Formula; Symmetry; Functional; Result; experiment
TiVO4; #38; r²SCAN+U; "density 4.41 g/cm³; energy above competing phases 20 meV/atom"; -
TlScCr2O8; C2/m; r²SCAN+U; "density 4.00 g/cm³; energy above competing phases -36 meV/atom"; -
Ca2ZnGe3; #194; r2SCAN meta-GGA; "density 4.52 g/cm³; energy above competing phases 17 meV/atom; cohesive energy 3.46 eV/atom; states at Fermi level 0.11 per eV per atom"; -
Na2H4Te2O7; #2; r²SCAN+rVV10; "density 3.72 g/cm³; energy above competing phases -7 meV/atom; cohesive energy 3.76 eV/atom"; -
PtVO4; #109; r2SCAN meta-GGA; "density 8.29 g/cm³; energy above competing phases 29 meV/atom; cohesive energy 5.25 eV/atom"; -
Pb2La4I3; #164; r²SCAN+rVV10; "density 6.51 g/cm³; energy above competing phases 14 meV/atom; cohesive energy 4.31 eV/atom; states at Fermi level 0.28 per eV per atom"; -
CsAgGeF6; P312; r²SCAN+rVV10; "density 4.05 g/cm³; energy above competing phases 46 meV/atom; cohesive energy 4.01 eV/atom"; -
La2SbS5; #2; r2SCAN meta-GGA; "density 4.47 g/cm³; energy above competing phases 98 meV/atom; cohesive energy 4.73 eV/atom; states at Fermi level 0.06 per eV per atom"; -
Ti3Ge; #82; r2SCAN meta-GGA; "density 5.36 g/cm³; energy above competing phases 15 meV/atom; cohesive energy 4.96 eV/atom; states at Fermi level 0.82 per eV per atom"; -
Sr2CoO3; Immm; r²SCAN+rVV10; "density 5.50 g/cm³; energy above competing phases 3 meV/atom; cohesive energy 5.33 eV/atom"; -
YNb2Al4; #139; r2SCAN meta-GGA; "density 4.90 g/cm³; energy above competing phases 0 meV/atom; cohesive energy 4.96 eV/atom; states at Fermi level 0.44 per eV per atom"; -
Ba2Cu2O5; Pna21; r²SCAN+U; "density 5.28 g/cm³; energy above competing phases 40 meV/atom"; -
chalcopyrite BeSiAs2; -; r²SCAN+rVV10; "density 4.13 g/cm³; energy above competing phases -118 meV/atom; cohesive energy 4.00 eV/atom"; -
TmPtGe2; #71; r2SCAN meta-GGA; "density 11.20 g/cm³; states at Fermi level 0.26 per eV per atom"; -
1T-RhTe2; P-3m1; r²SCAN+D4; "density 8.24 g/cm³; energy above competing phases 39 meV/atom; states at Fermi level 0.53 per eV per atom"; density = 8.26 g/cm³ (X-ray density)
MgBe2N2; #164; r²SCAN+rVV10; "density 3.10 g/cm³; energy above competing phases -99 meV/atom; cohesive energy 5.10 eV/atom"; -
ordered Cd0.8Zn0.2Te; #160; r²SCAN+rVV10; "density 5.75 g/cm³; energy above competing phases 14 meV/atom; cohesive energy 2.46 eV/atom"; -
SrBiO3; #146; r2SCAN meta-GGA; "density 6.97 g/cm³; energy above competing phases 39 meV/atom; cohesive energy 4.48 eV/atom"; -
K2NiF4-type Ba2ZrO4; -; r²SCAN+rVV10; "density 6.08 g/cm³; energy above competing phases -8 meV/atom; cohesive energy 6.57 eV/atom"; -
Ir3Au2; R-3m; r2SCAN meta-GGA; "density 20.90 g/cm³; energy above competing phases 299 meV/atom; cohesive energy 5.31 eV/atom; states at Fermi level 0.83 per eV per atom"; -
CaBeO2; P212121; r2SCAN meta-GGA; "density 3.34 g/cm³; energy above competing phases 161 meV/atom; cohesive energy 5.83 eV/atom"; -
In2SnS; #122; r2SCAN meta-GGA; "density 5.08 g/cm³; energy above competing phases 65 meV/atom; cohesive energy 3.06 eV/atom"; -
NaMn3I8; #166; r²SCAN+rVV10; "density 4.93 g/cm³; energy above competing phases 38 meV/atom; cohesive energy 2.73 eV/atom; states at Fermi level 0.72 per eV per atom"; -
Sc3SnN2; #194; r2SCAN meta-GGA; "density 5.20 g/cm³; energy above competing phases 6 meV/atom; cohesive energy 5.83 eV/atom; states at Fermi level 0.21 per eV per atom"; -
V2NH; P-3m1; r2SCAN meta-GGA; "density 5.94 g/cm³; energy above competing phases 91 meV/atom; cohesive energy 4.87 eV/atom; states at Fermi level 0.61 per eV per atom"; -
NiAs-type CrSb; -; revTPSS; "density 7.23 g/cm³; states at Fermi level 0.33 per eV per atom"; density = 7.11 g/cm³
Fe3Ni2; #166; r2SCAN meta-GGA; "density 8.27 g/cm³; energy above competing phases 79 meV/atom; cohesive energy 4.67 eV/atom; states at Fermi level 0.93 per eV per atom"; -
SrZr4(AsO4)6; #148; r2SCAN meta-GGA; "density 3.80 g/cm³; energy above competing phases -4 meV/atom; cohesive energy 5.47 eV/atom"; -
YNiC; P42/mmc; r2SCAN meta-GGA; "density 5.85 g/cm³; energy above competing phases -36 meV/atom; cohesive energy 5.94 eV/atom; states at Fermi level 0.36 per eV per atom"; -
Ca4SmO(BO3)3; #8; r2SCAN meta-GGA; "density 3.69 g/cm³; energy above competing phases -3 meV/atom"; -
AcAu3Ga2; #62; r2SCAN meta-GGA; "density 12.36 g/cm³; cohesive energy 3.89 eV/atom; states at Fermi level 0.309 per eV per atom"; -
LiAl(CN2)2; #60; r2SCAN meta-GGA; "density 2.39 g/cm³; energy above competing phases -3 meV/atom; cohesive energy 5.60 eV/atom"; -